First-principles data

orthorhombic MnFeGe (No. 62) by r2SCAN + SOC -> Mn orbital moment for magnetization along the b axis 0.025 μB, Fe orbital moment for magnetization along the b axis 0.058 μB, orbital magnetic moment of manganese with spins along c 0.019 μB, orbital magnetic moment of iron with spins along c 0.052 μB